Simulation summary

- Fe$_{2}$Co$_{2}$PtNi intermetallic (space group P$\bar{3}$m1), (10$\bar{1}$0) slab, 10.5 Å thick: HSEsol workfunction 4.11 eV
- Rh2NiGe (space group Fm-3m), (110) surface, 4.2 Å film: SOGGA workfunction 4.86 eV